## Q³ α-cristobalite SiO2(101) surface (4.9 SiOH nm⁻²), band of the antisymmetric C-H stretch of CH3 bonded to N (the lower in wavenumber of 2 such; 6 modes per cell) at the reacting site after the step Ge-O-H* + Hf(NMe2)4 → Ge-O-Hf(NMe2)3* + HNMe2 (earlier: GeCl4 binds at O-H and loses Cl as HCl, then H2O replaces the grafted group's Cl with OH, releasing HCl (three times)), simulation cell of 1.6 nm²
PBEsol results
remark: such values missed their lab check in r2SCAN+rVV10; the product may have lower forms
harmonic vibrational frequency (intensity-weighted average): 2912 1/cm